Calculated properties

Interstitial Mg in rutile SnO2 in P42/mnm (charge +2) was studied in HSE06, where its on-site force constant of Mg (softest direction) equals 5.2 eV/Å², its on-site force constant of Mg (intermediate direction) equals 13.1 eV/Å² and its on-site force constant of Mg (stiffest direction) equals 32.4 eV/Å².